Task: estimate the DFT-r2SCAN result for the actinium iron nitride AcFeN$_{2}$ [P3$_{1}$21].
Answer: d$_{NN}$(Fe–N) 1.90 Å and d$_{NN}$(Ac–N) 2.62 Å

Task: estimate the DFT-r2SCAN result for YSn [Pnma].
Answer: CIE 1976 lightness 73, colour parameter a* 2, CIELAB b* -1 and chroma C* 2

Task: estimate the DFT-r2SCAN result for the Zr-V-Co compound ZrVCo [Amm2].
Answer: plasma frequency ω$_{p}$ 1.25 eV, RMS Fermi velocity 1.08 ×10⁵ m/s, product of resistivity and mean free path 37.3 ×10⁻¹⁶ Ω m², ω$_{p}$,min 1.14 eV, largest principal plasma frequency 1.31 eV and best-axis ρλ 33.9 ×10⁻¹⁶ Ω m²

Q: What does DFT-r2SCAN give for the palladium tin bismuth phosphide Pd$_{7}$SnBi$_{2}$P$_{2}$ [I4/mmm]?
A: The spectral width of the indefinite-permittivity range is 0.00 eV and the avg. Im ε$_{inter}$ for λ from 800 to 2500 nm is 44.